{"compound": "amorphous Ga-Zn-O with Ga:Zn = 5:1", "system": "Ga atom (bonded to 4 O at 1.77 to 1.93 Å), defect-free, melt-quenched sample 3", "method": "LAK on r2SCAN geometries", "remark": "such values missed their lab check; a learned potential made the glass", "quadrupole interaction constant C_Q of the ⁷¹Ga nucleus [MHz]": -33.0}
{"compound": "amorphous In-Ga oxide (In:Ga = 1:5)", "system": "Ga atom (bonded to 4 O at 1.82 to 1.90 Å) (the higher in coupling of 2 such), defect-free, quenched sample 7", "method": "LAK on r2SCAN geometries", "remark": "such values missed their lab check; a learned potential made the glass", "quadrupole interaction constant C_Q of the ⁷¹Ga nucleus [MHz]": 22.9}